{"compound": "Ca2LaIn9", "space_group": "P4/mmm, No. 123", "method": "DFT-PBEsol", "electronic density of states near the Fermi level (within about 0.4 eV) [states/eV per atom]": 0.496}
{"compound": "In3Au4Sb3Bi2", "space_group": "Cm", "method": "DFT-PBEsol", "electronic density of states near the Fermi level (within about 0.4 eV) [states/eV per atom]": 0.372}
{"compound": "La3RhIn3Si2", "space_group": "P31m, No. 157", "system": "Pb on the In site (Pb_In), 1 of 9 replaced", "method": "DFT-HSE06", "electronic density of states near the Fermi level (within about 0.4 eV) [states/eV per atom]": 0.344}
{"compound": "YNi2GeP", "space_group": "I4mm", "system": "As substituting for Ge, 1 in 5", "method": "r²SCAN+rVV10", "electronic density of states near the Fermi level (within about 0.4 eV) [states/eV per atom]": 0.450}
{"compound": "BaCaMg4Bi4", "space_group": "Cmmm, No. 65", "method": "DFT-PBEsol", "electronic density of states near the Fermi level (within about 0.4 eV) [states/eV per atom]": 0.131}
{"compound": "MgZr2Pt", "space_group": "P4mm", "system": "neutral Pt-on-Mg antisite, 32-atom cell", "method": "DFT-PBEsol", "electronic density of states near the Fermi level (within about 0.4 eV) [states/eV per atom]": 0.552}
{"compound": "Sc4GeAsTe2", "space_group": "P2/m", "system": "neutral Ge-on-Sc antisite (next to 1 As, 2 Ge and 3 Te), 32-atom cell", "method": "r²SCAN+SOC", "electronic density of states near the Fermi level (within about 0.4 eV) [states/eV per atom]": 0.296}
{"compound": "moncheite (platinum ditelluride)", "system": "Ti on the Pt site (Ti_Pt), 11.1% Ti doping", "method": "DFT-PBEsol", "remark": "doubtful: it relaxed to a cell whose proportions differ from the given one's by over 8%", "electronic density of states near the Fermi level (within about 0.4 eV) [states/eV per atom]": 0.413}
{"compound": "Ti2TaNbC4", "space_group": "Pmm2, No. 25", "system": "P on the C site (P_C) (site 4 of 4), 1 of 16 replaced", "method": "HSE12s", "electronic density of states near the Fermi level (within about 0.4 eV) [states/eV per atom]": 0.234}
{"compound": "MgScMoO4", "space_group": "Imma", "system": "Ta substituting for Mo, 25% Ta", "method": "mTASK", "electronic density of states near the Fermi level (within about 0.4 eV) [states/eV per atom]": 0.321}
{"compound": "ZrTaNb2", "space_group": "P4/mmm, No. 123", "method": "TPSS", "electronic density of states near the Fermi level (within about 0.4 eV) [states/eV per atom]": 1.498}
{"compound": "Sr3In2Sn2", "space_group": "Immm", "method": "DFT-r2SCAN", "electronic density of states near the Fermi level (within about 0.4 eV) [states/eV per atom]": 0.307}
{"compound": "Ba2SnBiO6", "space_group": "Fm-3m, No. 225", "method": "DFT-r2SCAN", "electronic density of states near the Fermi level (within about 0.4 eV) [states/eV per atom]": 0.103}
{"compound": "CaMg2Au3", "space_group": "P4/mmm, No. 123", "method": "DFT (LDA)", "electronic density of states near the Fermi level (within about 0.4 eV) [states/eV per atom]": 0.379}
{"compound": "TaW3", "space_group": "P4/mmm, No. 123", "system": "Nb on the W site (Nb_W) (next to 8 W), 1 of 24 replaced", "method": "DFT-r2SCAN", "electronic density of states near the Fermi level (within about 0.4 eV) [states/eV per atom]": 0.401}
{"compound": "Ba2Nb5O9", "space_group": "P4/mmm, No. 123", "system": "Rb on the Ba site (Rb_Ba), 1 of 4 replaced", "method": "DFT-PBEsol", "electronic density of states near the Fermi level (within about 0.4 eV) [states/eV per atom]": 0.217}
{"compound": "Ti6PtTe2", "space_group": "P-62m, No. 189", "method": "optB88-vdW", "electronic density of states near the Fermi level (within about 0.4 eV) [states/eV per atom]": 0.858}
{"compound": "Ti2ZnN", "space_group": "P63/mmc", "system": "Co substituting for Zn, 1 in 8", "method": "DFT-HSE06", "electronic density of states near the Fermi level (within about 0.4 eV) [states/eV per atom]": 0.352, "spin polarization P close to the Fermi level [%]": 1.05, "net spin magnetisation per cell [μB]": 2.132, "maximum local spin moment [μB]": 2.373}
{"compound": "LaAuZnAs2", "space_group": "P3m1, No. 156", "method": "AM05", "electronic density of states near the Fermi level (within about 0.4 eV) [states/eV per atom]": 0.124}
{"compound": "Ru4Ir4Co", "space_group": "I4/mmm, No. 139", "system": "neutral Co on the Ru site (Co_Ru), 27-atom host supercell", "method": "SG4", "electronic density of states near the Fermi level (within about 0.4 eV) [states/eV per atom]": 1.045}
{"compound": "Mo3Ir", "space_group": "Pm-3n", "method": "optB86b-vdW", "electronic density of states near the Fermi level (within about 0.4 eV) [states/eV per atom]": 1.107}
{"compound": "Si4GeSn3", "space_group": "Pmm2, No. 25", "method": "DFT-HSE06", "electronic density of states near the Fermi level (within about 0.4 eV) [states/eV per atom]": 0.019}
{"compound": "BaNb7O9", "space_group": "P4/mmm, No. 123", "method": "DFT-HSE06", "electronic density of states near the Fermi level (within about 0.4 eV) [states/eV per atom]": 0.166}
{"compound": "CrFe5Pd2", "space_group": "I4/mmm", "method": "DFT-PBEsol", "remark": "doubtful", "electronic density of states near the Fermi level (within about 0.4 eV) [states/eV per atom]": 1.034, "spin polarization P close to the Fermi level [%]": -18.29, "maximum local spin moment [μB]": 2.157}